Computed values

[PET-OMAD-S (machine-learned potential)] orthorhombic Si₂GeSn (Pmm2), biaxially strained by +1.5% in the (001) plane: strain energy Es = 3.259 meV/atom, mean in-plane stress (negative in compression) = 1.461 GPa
[MEAM (force field)] C11b PdTi₂, biaxially strained by +0.75% in the (001) plane (remark: doubtful: it relaxed to a cell whose proportions differ from the given one's by over 8%): strain energy Es = 0.713 meV/atom, mean in-plane stress (negative in compression) = 0.957 GPa
[DFT (PBE)] tetragonal Ge₂Si (I4₁/amd), biaxially strained by +2% in the (001) plane: strain energy Es = 7.272 meV/atom, mean in-plane stress (negative in compression) = 2.486 GPa
[PBEsol+D3(BJ)] zinc-blende BP (F-43m), -1.5% uniaxial strain along [110]: strain energy Es = 3.307 meV/atom, axial stress under uniaxial loading (tensile positive) = -6.145 GPa